Computed values

N12 run on lanthanum indium selenide LaInSe₂ [P2₁/m] (remark: doubtful) finished: mean clamped-ion dielectric constant = 12.99, static refractive index n(0) averaged over directions = 3.604
DFT (PBEsol) run on Al₆As₅Sb [C222] (remark: doubtful) finished: mean clamped-ion dielectric constant = 10.13, mean κ_lat (T = 300 K) = 37.01 W/m-K, average lattice thermal conductivity of the isotopically pure crystal at room temperature = 37.30 W/m-K, static refractive index n(0) averaged over directions = 3.183
DFT (PBEsol) run on LaYO3 [C2/m] finished: mean clamped-ion dielectric constant = 4.703, static refractive index n(0) averaged over directions = 2.169
DFT (PBEsol) run on magnesium mercury zinc sulfide Mg₂HgZnS₄ [P3m1] (remark: doubtful) finished: mean clamped-ion dielectric constant = 5.723, static refractive index n(0) averaged over directions = 2.392
DFT (PBEsol) run on Fr2AgAu5S4 [P-1] finished: mean clamped-ion dielectric constant = 5.810, static refractive index n(0) averaged over directions = 2.410
DFT (r2SCAN) run on InHOSe [P2₁/m] finished: mean clamped-ion dielectric constant = 5.023, static refractive index n(0) averaged over directions = 2.241
DFT (LDA) run on Sr₂ScO₃H [I4mm], in the unit cell of Sr₂AlO₃H finished: mean clamped-ion dielectric constant = 4.337, static refractive index n(0) averaged over directions = 2.083, refractive index difference ne − no = -0.040
DFT (PBEsol) run on calcium mercury selenide CaHgSe₂ [R-3m] (remark: doubtful) finished: mean clamped-ion dielectric constant = 10.22, static refractive index n(0) averaged over directions = 3.197
DFT (LDA) run on Hf2SiGeO8 [I-4m2] finished: mean clamped-ion dielectric constant = 4.119, static refractive index n(0) averaged over directions = 2.030, refractive index difference ne − no = 0.080
PBEsol+U run on cubic strontium titanate [Pm-3m], sheared by +2.25% between the [110] and [001] axes finished: mean clamped-ion dielectric constant = 5.633, static refractive index n(0) averaged over directions = 2.373 [experiment: unstrained SrTiO3 (Pm-3m): electronic permittivity = 6.1 (refractive index squared), refractive index = 2.41 (visible light)]
AK13 run on MgGa₂S₂Te₂ [C2] finished: mean clamped-ion dielectric constant = 5.408, static refractive index n(0) averaged over directions = 2.325
SOGGA run on radium strontium oxide Ra₄SrO₅ [I4/m] finished: mean clamped-ion dielectric constant = 4.415, static refractive index n(0) averaged over directions = 2.101, refractive index difference ne − no = 0.007
r²SCAN+D3(BJ)-ATM run on calcium lanthanum yttrium oxide Ca₃LaY₃O₉ [R3] finished: mean clamped-ion dielectric constant = 3.681, static refractive index n(0) averaged over directions = 1.919, refractive index difference ne − no = -0.025
r²SCAN+D3(BJ)-ATM run on wurtzite GaP [P63mc], +1% biaxial strain in the (11-20) plane finished: mean clamped-ion dielectric constant = 9.280, static refractive index n(0) averaged over directions = 3.046 [experiment: unstrained GaP (F-43m): electronic permittivity = 9.1 (optical dielectric constant), refractive index = 3.31]
DFT (PBEsol) run on MgCdSi₂SbP₃ [P1] (remark: doubtful) finished: mean clamped-ion dielectric constant = 11.56, static refractive index n(0) averaged over directions = 3.400
HLE16 run on BeZn₂CdSeTe₃ [Pm], at a pressure of 2 GPa finished: mean clamped-ion dielectric constant = 6.049, static refractive index n(0) averaged over directions = 2.459
DFT (PBEsol) run on Cu₄Cd₂SiGeS₈ [Pm] (remark: doubtful) finished: mean clamped-ion dielectric constant = 8.605, static refractive index n(0) averaged over directions = 2.933
DFT (r2SCAN) run on NaIF2 [P63/mmc] (remark: doubtful) finished: mean clamped-ion dielectric constant = 2.591, static refractive index n(0) averaged over directions = 1.610
DFT (r2SCAN) run on Li₂ZnScInSe₄S [Cm] finished: mean clamped-ion dielectric constant = 5.254, static refractive index n(0) averaged over directions = 2.292
r²SCAN+D3(BJ)-ATM run on cesium iridium telluride CsIrTe₂ [R-3m] (remark: doubtful) finished: mean clamped-ion dielectric constant = 10.88, static refractive index n(0) averaged over directions = 3.298
r²SCAN+D3(BJ) run on Cd₂Zn₂S₃Se [Cmm2] finished: mean clamped-ion dielectric constant = 5.750, static refractive index n(0) averaged over directions = 2.398
DFT (LDA) run on cesium rubidium calcium antimonide CsRbCa₂Sb₂ [P4mm] finished: mean clamped-ion dielectric constant = 6.464, static refractive index n(0) averaged over directions = 2.542, refractive index difference ne − no = -0.101
EV93 run on Ga5N2P2As [Imm2] (remark: doubtful) finished: mean clamped-ion dielectric constant = 9.741, static refractive index n(0) averaged over directions = 3.121
DFT (PBEsol) run on Mg3CdSe4 [Cmmm], on the lattice of Mg3ZnSe4 (remark: doubtful) finished: mean clamped-ion dielectric constant = 7.645, static refractive index n(0) averaged over directions = 2.765
r²SCAN+D3(BJ)-ATM run on yttrium copper tin sulfide Y₃CuSnS₇ [P6₃], +2% equibiaxial strain in (0001) finished: mean clamped-ion dielectric constant = 7.026, static refractive index n(0) averaged over directions = 2.651, refractive index difference ne − no = -0.015
DFT (r2SCAN) run on AgGeNS [C2/c] (remark: doubtful) finished: mean clamped-ion dielectric constant = 5.941, static refractive index n(0) averaged over directions = 2.438
r²SCAN+D3(BJ)-ATM run on ScAsO₃ [R3m] finished: mean clamped-ion dielectric constant = 3.763, static refractive index n(0) averaged over directions = 1.940, refractive index difference ne − no = -0.127
DFT (PBEsol) run on zinc yttrium oxide ZnY₂O₄ [Fd-3m] finished: mean clamped-ion dielectric constant = 4.274, static refractive index n(0) averaged over directions = 2.067, refractive index difference ne − no = 0.000
DFT (PBEsol) run on CdBeSSe [P3m1] (remark: doubtful) finished: mean clamped-ion dielectric constant = 6.549, static refractive index n(0) averaged over directions = 2.559
DFT (r2SCAN) run on Rb₂SnCl₄Br₂ [I4/mmm] finished: mean clamped-ion dielectric constant = 2.881, static refractive index n(0) averaged over directions = 1.697
DFT (PBEsol) run on zinc-blende ZnSe [F-43m], +1.5% uniaxial strain along [110] (remark: doubtful) finished: mean clamped-ion dielectric constant = 7.462, static refractive index n(0) averaged over directions = 2.732 [experiment: unstrained ZnSe (F-43m): electronic permittivity = 6.1 (300 K), refractive index = 2.66 (wavelength given as 500-600 nm)]
DFT (PBEsol) run on Sr2SbCl [R-3m], on the lattice of Sr2AsCl (remark: doubtful) finished: mean clamped-ion dielectric constant = 9.184, static refractive index n(0) averaged over directions = 3.030